DFT results

Hf2NbAg [P4/mmm], neutral Nb vacancy, 32-atom simulation cell, with respect to the elemental phases | r2SCAN | formation enthalpy: 2.11 eV
Fe2Nb2O7 [C2/m] | MVS | total magnetic moment per atom: 0.73 μB per atom
Bi4S3O3 [Cc] | MVS | electron effective mass: 0.89 m0
NbMoO5 [P4/nmm], N substituting for O (next to 1 Nb), 1 in 20 | r2SCAN | length of lattice vector a: 6.963 angstrom | lattice parameter c: 4.101 angstrom | average distance from the dopant site to its nearest neighbor: 1.756 angstrom | change in cell volume per atom: 1.376 %
Ni6Zn2N [Fm-3m] | r2SCAN | V/N: 10.5 Å^3/atom
ZnTe [P6_422], Zr substituting for Zn, on 1 of 12 sublattice sites | HSE06 (remark: doubtful: the moment doesn't fit the electron count, so bands are partly filled on this k-mesh) | calculated largest energy gap near the Fermi level: 0.436 eV | calculated HOMO-LUMO gap: 0.000 eV | net spin magnetisation per cell: 1.751 μ_B | maximum local spin moment: 1.125 μ_B; vs experiment: undoped ZnTe (cubic, F-43m): band gap = 2.26 eV (300 K)
Ti3Mo2Pt [Cmmm], (010) surface, 13.2 Å film | MS-PBEl | N(E) within ~0.2 eV of EF: 1.031 states/eV per atom
O3-type NaTiS2, neutral H at an interstitial site, periodic cell with 28 atoms | TASK | N(E) within ~0.4 eV of EF: 0.491 states/eV per atom